Computed values

| Crystal | Space group | System | Method | Remark | Result |
|---|---|---|---|---|---|
| breakdown of CH3N(CH2)CH2CH2N(CH3)CH3 already adsorbed on Ni/Si-terminated NiSi(111) into CH3N(CH3)CH2CH2NCH3* and CH2* | - | - | rev-vdW-DF2 | - | stretched C-N bond length in the TS geometry (bond breaking) 2.17 Å; absolute value of the transition-state imaginary frequency, frozen slab 326 cm^-1; net Bader charge of the adsorbate at the transition state -1.14 e; ΔE_ZPE‡ for the forward reaction -0.11 eV |
| molybdenum (Mo) | Im-3m | Li_Mo at the unstable stacking fault along the 1/2[11-1] slip path on (112) | r²SCAN | - | Bader charge of Li at the site nearest the fault plane 0.82 e; nearest-neighbour distance of Li at the site closest to the fault plane 2.663 Å; Bader charge of Li far from the fault 0.83 e; nearest-neighbor distance of Li far from the fault 2.74 Å; ΔV_rel at a site remote from the fault plane -2.7 Å^3 |
| Ti adatom layer on TiN(100) terminated by both N and Ti atoms | - | supercell area of 1.07 nm² | optB88-vdW//rev-vdW-DF2 | not checked against measurements; the program warned about an electronic state | integral formation energy per adsorbate at 14.9 nm⁻², Ti(s) reference 0.18 eV |
| initially clean Ir(111) after adsorption of 7.9 Br atoms per nm² | - | reaction HBr(g) → Br(surface) + 1/2 H2(g), 0.76 nm² supercell | r2SCAN+rVV10 | this method missed its lab check | average reaction energy from zero to this coverage -1.20 eV |